1. 4H-carborundum, magnesium substituting for silicon complexed with nitrogen substituting for carbon (MgSi–NC), 4H polytype, charge 0, spin 1/2, on the hexagonal site of C and the quasi-cubic site of Si, about C1 symmetry, nucleus: Si with 4 C at 1.85 to 1.88 Å, 1.85 Å from the atom with the most spin, mean of 2 alike: r2SCAN on HSE06 geometries (remark: the isotropic part lacks core polarization) isotropic part of the ²⁹Si hyperfine tensor 24.9 MHz, anisotropic HF interaction constant b for ²⁹Si (defined by A∥ = a + 2b) -0.66 MHz